Calculated properties

formula  symmetry  case  theory  remark  result
AlAs  F$\bar{4}$3m  pure shear stress on the (110) plane in the [001] direction  r2SCAN  -  energy increase ΔE relative to the unsheared crystal at 1.4% shear strain 0.8 meV atom⁻¹; energy increase ΔE relative to the unsheared crystal at 3.5% shear strain 5.1 meV atom⁻¹; energy increase ΔE relative to the unsheared crystal at 7% shear strain 20.5 meV atom⁻¹; energy increase ΔE relative to the unsheared crystal at 10.5% shear strain 46.3 meV atom⁻¹; energy increase ΔE relative to the unsheared crystal at 14% shear strain 82.7 meV atom⁻¹; energy increase ΔE relative to the unsheared crystal at 17.5% shear strain 130.0 meV atom⁻¹
symmetric Σ5 [001] tilt grain boundary on the (210) plane of CsCl-type NiAl containing P in place of Al  -  solute coverage 1.36 atoms/nm²  PBEsol + Landauer transport  the same calculation in r2SCAN missed its lab check on pure metals' clean boundaries; may not be converged  segregation-induced change in GB specific resistance 0.019 fΩ m²; ASR (area-specific resistance) 0.802 fΩ m²; electron reflection coefficient R (mean) 45.1 %; area-normalised Landauer conductance, G/A 0.5616 ×10¹⁵ S/m²